Simulation summary

- NSi (Cmc2_1, #36): r²SCAN magnetization M 0.00 μB/atom